Calculated properties

With r²SCAN+U, we obtain for La2MnCrO6 (space group P-1) a formation energy per atom of -3.08 eV atom⁻¹.
With r²SCAN, we obtain for Fe3Al8 (space group C2/c) a formation energy per atom of -0.22 eV atom⁻¹.
With r²SCAN, we obtain for Rh2HfIn (space group I4/mmm) a formation energy per atom of -0.87 eV atom⁻¹.
With r²SCAN, we obtain for Fe5Sb4 (space group Imm2) a formation energy per atom of 0.11 eV atom⁻¹.
Calculations on ZnIn2 (space group Fm-3m) with r²SCAN yield a formation energy per atom of -0.01 eV atom⁻¹.
Calculations on Cs2ZnVS4 (space group Fddd) with r²SCAN+rVV10 yield a formation energy per atom of -1.28 eV atom⁻¹.
Calculations on Ba8Bi5I (space group I-4) with r²SCAN+rVV10 yield a formation energy per atom of -1.34 eV atom⁻¹.
Calculations on TiAu4Al (space group C2/m) with r²SCAN yield a formation energy per atom of -0.41 eV atom⁻¹.
Calculations on MgZnGaAl2 (space group I4mm) with r²SCAN yield a formation energy per atom of -0.06 eV atom⁻¹.
With r²SCAN+U, we obtain for CoMn2Ti3(PO4)6 (space group P1) a formation energy per atom of -2.64 eV atom⁻¹.
With r²SCAN, we obtain for FrNb(AsO4)2 (space group C2/m) a formation energy per atom of -1.93 eV atom⁻¹.
With r²SCAN, we obtain for Sr2NiPt3Sn4 (space group P-4m2) a formation energy per atom of -0.74 eV atom⁻¹.
With r²SCAN, we obtain for Y3Al4Ge2 (space group C2/m) a formation energy per atom of -0.62 eV atom⁻¹.
Calculations on Y2Ni3Zn (space group P63/mmc) with r²SCAN yield a formation energy per atom of -0.37 eV atom⁻¹.
With r²SCAN, we obtain for Ca5Si2As6 (space group Pbam) a formation energy per atom of -1.03 eV atom⁻¹.
Calculations on ScRh2IrB (space group P4/mmm) with r²SCAN yield a formation energy per atom of -0.78 eV atom⁻¹.